First-principles data

K5AgI4 (#139) by DFT-r2SCAN → formation energy per atom -1.32 eV/atom
(111) ZrNiSi2 surface (#63), no spin by DFT-r2SCAN → workfunction 4.30 eV
cubic perovskite BaMoO3, element: O, hole: whole by r2SCAN, with a whole hole (remark: may be 1 to 2 eV off in a magnet with no gap) → O K-edge energy at the first inflection point (full core hole) 530.0 eV, full-core-hole first-peak position in O 1s XAS 530.6 eV, position of the oxygen K-edge absorption maximum in the full core-hole (FCH) approximation 535.5 eV
Ge(TeO3)2 (P21/c) by DFT-r2SCAN → shear modulus 25 GPa, E 62 GPa
Ir2InB2 (Cmmm) by DFT-r2SCAN → theoretical electronic band gap 0.00 eV
InBi (#225) by r2SCAN+rVV10 → bulk modulus B_0 51 GPa
Sc2Ni2Sn (#65) by DFT-r2SCAN → bulk modulus B_0 103 GPa
Sr2MnSnO6 (#225) by r2SCAN+U → cell volume per atom 12.1 Å³/atom
Ga2GeSe (#122) by DFT-r2SCAN → theoretical electronic band gap 0.84 eV
LiBH4 (#40) by DFT-r2SCAN → D_calc 0.72 g/cm3, ΔE vs. competing phases 20 meV per atom, cohesive energy 3.20 eV/atom; vs measured: LiBH4 (Pnma): density = 0.666 g/cm³
(105) Ti5TaOs4 surface (#123) by DFT-r2SCAN → γ_surf 2.92 J/m²
La2Ni2O5 (#15) by r2SCAN+U → maximum atomic magnetic moment μ_max 1.62 μ_B, volume magnetization μ_0M 0.00 T, energy of the lowest non-ferromagnetic order relative to the ferromagnetic state -25 meV per magnetic atom